DFT results

Task: estimate the PET-OMAD-S (machine-learned potential) result for YRu2Si2 [I4/mmm] (remark: without LO-TO splitting).
Answer: maximum zone-center phonon frequency (no LO-TO splitting) 393 cm-1

Measurements on unstrained ZnO (hexagonal, P63mc) find an electron mass of 0.27 m_e (300 K).
Task: estimate the DFT (PBE) result for zinc oxide [#216] ((001) in-plane biaxial strain of +2%).
Answer: m_e* 0.13 m₀

Q: What does r2SCAN meta-GGA give for PtCu [P-6m2] (on the lattice of AlCu) (remark: doubtful)?
A: The density of states within about 0.2 eV of the Fermi energy is 0.416 states/eV per atom.

Q: What does PBE0 give for TiSiC₂ [#160] ((0001) in-plane biaxial strain of +2%)?
A: The calculated energy band gap is 2.81 eV.